{"formula": "Li₂Sb", "sg": "P6̄2m, No. 189", "case": "element: Li", "xc": "r²SCAN", "E_b of the most loosely bound Li atom [eV]": 1.40, "voltage to remove the most loosely bound lithium atom [V]": 1.40, "decrease in cell volume on removing the least strongly bound Li atom [Å³]": 6.2, "ΔM_tot of the cell on removal of one Li atom [μB]": 0.00}